DFT results

We ran DFT (r2SCAN) on Cr₂RhIr [I4/mmm, no. 139] and found that its net spin moment is 0.00 μB/atom. We ran DFT (r2SCAN) on BaAgIn₂Sn [I4mm, no. 107] and found that its shear modulus of elasticity is 23.2 GPa, its modulus of elasticity in tension is 59.7 GPa, its Poisson's ratio ν is 0.29, its crystallographic density Dx is 6.92 g cm⁻³, its bulk modulus (K) is 46.2 GPa and its AU is 0.17. We ran DFT (r2SCAN) on monoclinic AlNbO₄ and found that its K/μ is 2.69, its longitudinal sound velocity vL is 7.88 km s⁻¹, its transverse sound velocity is 3.93 km s⁻¹, its Debye sound velocity vD is 4.41 km s⁻¹, its θ_Debye is 577 K and its minimum lattice thermal conductivity is 1.7 W m-1 K-1. When C24H18N4 [P-1] is calculated with hybrid DFT (HSE06), the calculated band gap Eg is 3.20 eV. We ran DFT (r2SCAN) on RbYTe₂O₈ [C2/c, no. 15] and found that its average Bader volume of Rb is 22.0 Å^3, its average Bader volume of Y is 12.5 Å^3, its average Bader volume of Te is 8.8 Å^3 and its average Bader volume of O is 13.5 Å^3. When BaAgZn₂ [Pmmn, no. 59] is calculated with DFT (r2SCAN), the real permittivity ε′ at 633 nm is -6.8 and the imaginary part of the dielectric function at 633 nm is 11. We ran r²SCAN+U shifted to the HSE06 gap on Fe₂(SeO₃)₃·H₂O [P2₁/c, no. 14] and found that its zero-frequency electronic refractive index is 1.91, its optical dielectric constant is 3.64, its 589 nm refractive index is 1.97, its optical anisotropy Δn in the long-wavelength limit is 0.148, its Δn(589 nm) is 0.166 and its νd is 17. We ran DFT (r2SCAN) on Cu₂MgO₄ [I4₁/amd, no. 141] and found that its volume is 11.2 Å3/atom. When CsTlMn₂Cl₆ [C2/c, no. 15] is calculated with hybrid DFT (HSE06), the calculated minimum direct band gap is 4.88 eV and the calculated SOC-corrected band gap is 4.68 eV. We ran DFT (r2SCAN) on Ti₃RhP₂ [P-4m2, no. 115] and found that its N_3d(EF) of Ti in states/(eV·Ti atom) is 1.19, its N_4d(EF) of Rh in states/(eV·Rh atom) is 0.40 and its N_3p(EF) of P in states/(eV·P atom) is 0.070. When Sr₂Ir₂Al₃ [C2/m, no. 12] is calculated with DFT (r2SCAN), the total DOS at the Fermi energy calculated with SOC is 0.50 per eV per atom. We ran r²SCAN with spin–orbit coupling on CsRb3Cl4 [Cmmm] and found that its spin-splitting energy ΔE (VB) is 0.00 meV, its k-linear spin-splitting coefficient of the valence band is 0.00 eV Å, its spin-orbit-induced spin splitting in the conduction band is 0.00 meV and its conduction-band spin-splitting constant α is 0.00 eV Å. We ran r²SCAN+rVV10 on C₃₀H₃₀N₂O₁₆Tm₂ [P-1, no. 2] and found that its m*_DOS (electrons) is 13 m_e, its electron effective density of states (Nc) at 300 K is 1.1e+21 per cm³, its E_CB2 − E_CB1 is 0.13 eV, its mh is 11 m_e, its hole DOS mass mdh is 8.2 m_e and its effective density of states at the valence band edge at 300 K is 5.9e+20 per cm³. We ran DFT (r2SCAN) on CoAl₂Cr₃S₈ [R3m, no. 160] and found that its valence-band hole effective mass within the ab plane is 5.8 m_e and its hole effective mass along the c axis is 28 m_e. When Y₂Rh₃Ir₂B₄ [Fmmm, no. 69] is calculated with DFT (r2SCAN), the plasma frequency is 2.98 eV, the rms Fermi velocity ⟨v_F²⟩^(1/2) is 3.98 ×10⁵ m/s, the λ × ρ0 is 23.5 ×10⁻¹⁶ Ω m², the minimum plasma frequency is 2.33 eV, the Drude plasma energy (maximum over directions) is 3.68 eV and the ρ × λ (best axis) is 16.2 ×10⁻¹⁶ Ω m². We ran DFT (r2SCAN) on Ti₂Pt₃Ga [P2/m, no. 10] and found that its plasma frequency is 3.25 eV, its rms Fermi velocity ⟨v_F²⟩^(1/2) is 4.51 ×10⁵ m/s, its λ × ρ0 is 23.1 ×10⁻¹⁶ Ω m², its minimum plasma frequency is 1.76 eV, its Drude plasma energy (maximum over directions) is 4.17 eV and its ρ × λ (best axis) is 15.2 ×10⁻¹⁶ Ω m².